Computed values

initially bare cubic TaN(100), then modified (N replaced by O: 7.8 per nm²), recoil ejection of O from the surface, kick along the outward normal to the O atom, which has 2 O-Ta bonds to the surface and is outermost, 0.77 nm² cell at 0 K, one trajectory after a recoil of 9.367 eV
functional: r²SCAN molecular dynamics
restoring force on O at 5.24 fs: 5.87 eV/Å
restoring force on O at 11.57 fs: 6.06 eV/Å
restoring force on O at 20.23 fs: 2.60 eV/Å
restoring force on O at 29.6 fs: 1.59 eV/Å
restoring force on O at 44.1 fs: 0.66 eV/Å
restoring force on O at 60.89 fs: 0.24 eV/Å